DFT results

non-crystalline In–Ga–Zn oxide with [In]:[Ga]:[Zn] = 1:1:2, In atom (neighbours O at 2.09, 2.16, 2.19, 2.25, 2.27 and 2.29 Å; nearest metal Zn at 3.01 Å; 4.41 Å from the defect) at an O vacancy (charge +1; the missing O was bonded to 1 Ga and 3 Zn; nearest metals Ga at 1.8 Å, Zn at 2.1 Å, Zn at 2.2 Å, Zn at 2.2 Å and In at 2.9 Å)
functional: HSE06 on r2SCAN geometries
remark: not checked against measurements; a learned potential made the glass; it may ionize in a larger cell; this method's Ga and In couplings were 30 to 70% too small in two measured radicals; the isotropic part lacks core polarization; this form is never the stable one in HSE06
isotropic hyperfine parameter a for In-115: 80.9 MHz
principal hyperfine parameter Aii of ¹¹⁵In (smallest in magnitude): 79.5 MHz
principal value of A(¹¹⁵In) with the second-largest magnitude: 79.8 MHz
¹¹⁵In A-tensor principal value (largest by absolute value): 83.3 MHz

Σ75 (7-51)[11-2] symmetric tilt grain boundary in bcc W
functional: DFT (r2SCAN)
shortest W–W interatomic distance: 2.43 angstrom

Si(100)-(2×1):Cl with one Cl per dimer atom, reaction Cl* + SiH3Cl → H* + SiH2Cl2, 1.18 nm² cell, gas at 10 Pa
functional: transition-state theory on optB88-vdW//r2SCAN+rVV10
remark: not checked against measurements
log10(k_des/s⁻¹) of the gaseous product at 250 °C: 12.8

beta-SiC, Ge atom occupying a C lattice site (Ge_C), neutral
functional: r2SCAN + T-matrix and Boltzmann transport
remark: this method missed its lab check; may not be converged in the phonon mesh
phonon thermal conductivity at 300 K and a defect density of 1 × 10¹⁷ cm⁻³: 502 W/m-K
phonon heat conductivity for 1 × 10¹⁸ defects per cubic centimetre at 300 K: 481 W/m-K
κph (T = 300 K, n_def = 1 × 10¹⁹ cm⁻³): 390 W/m-K
κph (T = 300 K, N_def = 1 × 10²⁰ cm⁻³): 222 W/m-K

perovskite CaTiO3 with 1 Al for Ti and 1 interstitial H in 8 formula units, lowest arrangement found, stress-free, space group P1, pseudocubic axes a ≤ b ≤ c
functional: r2SCAN+rVV10
remark: not checked against measurements; the cell is polar, so this may be a frozen ferroelectric's response; includes local shifts around the defects
ionic contribution to the polarization based on formal charges: 5.3 μC/cm²

hexagonal Ru (P6₃/mmc), under a constant hydrostatic tension of 2 GPa, in tension along [0001], other stresses relaxed, stress and strain counted from the hydrostatic state
functional: DFT (r2SCAN)
remark: past the first instability in r2SCAN
volume change at 7.5% tensile strain: 4.6 %
volume change at 10% tensile strain: 6.3 %
volume change at 12.5% tensile strain: 8.1 %
volume change at 15% tensile strain: 9.6 %
volume change at 17.5% tensile strain: 11.1 %
volume change at 20% tensile strain: 12.4 %

m-HfO₂, vanadium atom occupying a Hf lattice site, net spin 1 μB at charge 0 and 2 μB at charge -1
functional: HISS
remark: such barriers missed their lab check, and real ones can be far lower
Marcus barrier for conduction-band electron capture by the 0 charge state: 1.52 eV

adsorbed Ca atom on Ca/Si-terminated CaSi(001) (CrB structure), ideal cut
functional: DFT (PBEsol)
remark: the same calculation in r2SCAN missed its lab check on pure metals' adatoms; this ideal face wouldn't be stable in equilibrium
migration energy along [100]: 0.67 eV
effective diffusion barrier along [100], formation energy plus migration barrier, stoichiometric crystal at 300 °C: 1.14 eV
migration energy barrier transverse to [100]: 0.92 eV
E_f + Em, diffusion ⊥ [100], stoichiometric, 300 °C: 1.39 eV

HexSH adsorbed on bare β-Mo2N(001), coverage 0.69 per nm², intact
functional: r2SCAN+rVV10
remark: the surface is metastable, as it has a lower form; at best metastable, as a reacted form is lower in r2SCAN+rVV10
surface deformation energy: 0.09 eV
molecular deformation energy on adsorption: 0.10 eV
interaction energy of the deformed adsorbate and surface: -1.99 eV
nonlocal vdW term of the adsorption energy: -0.72 eV

tetragonal Zr₂Si (I4/mcm), Cl atom occupying a Si lattice site (Cl_Si)
functional: DFT (PBEsol)
remark: not checked against measurements
relative formation energy of Cl (most stable site = 0) under extreme Zr-rich conditions, at which a native defect forms at no energy cost: 0.00 eV
relative formation energy of Cl (most stable site = 0) under extreme Si-rich conditions, at which a native defect forms at no energy cost: 0.47 eV
formation energy relative to the most stable Cl site, at the midpoint of the chemical potential range: 0.00 eV

P21/c Hf₀.₅Zr₀.₅O₂ with 6.25% of the cations replaced by Ce, clamped to the polar phase's (111) plane at +1% biaxial strain, in its own lowest orientation, one quasi-random Hf15Zr15Ce2O64 cell
functional: r2SCAN+rVV10
remark: not checked against measurements
theoretical electronic band gap (counting any defect levels): 2.62 eV

amorphous InGaZnO₄ (a-InGaZnO₄), Zn atom (bonded to 4 O; 3.76 Å from the defect) at an O vacancy holding one H (charge +1; as H on metal; the missing O was bonded to 1 Ga and 3 Zn; nearest metals Zn at 1.8 Å, Zn at 1.9 Å, Zn at 2.6 Å, Ga at 3.0 Å and In at 3.4 Å)
functional: DFT (r2SCAN)
remark: not checked against measurements; a learned potential made the glass; without the cell's charged background, about 0.2 eV higher per unit of positive charge; with the core hole its sign may differ
initial-state ΔBE(Zn 1s) vs. the Zn mean in the defect-free film: 0.52 eV
initial-state Zn 1s core-level shift (CLS) from the same atom's binding energy in the pristine structure: 0.09 eV